{"formula": "CsKSn₂O₃", "sg": "R32, rhombohedral", "case": "start: HSE06", "xc": "GW (G0W0 from HSE06)", "calculated band gap [eV]": 2.79}
{"formula": "Ni₃O₄", "sg": "Fd3̄m, cubic", "xc": "r2SCAN+U", "density [g/cm³]": 5.84, "energy above competing phases [meV/atom]": 40, "states at Fermi level [per eV per atom]": 0.39}
{"formula": "PbNi2F6", "sg": "P-31m", "xc": "r2SCAN+U", "remark": "the magnetic order is undecided", "largest atomic moment [μB]": 1.75, "magnetisation [T]": 0.00, "lead of parallel spins over the best other order [meV per magnetic atom]": -0.4}
{"formula": "Mg₃Au₂In₃Ga", "sg": "I4mm, tetragonal", "xc": "DFT-PBE", "energy of formation [eV/atom]": -0.29}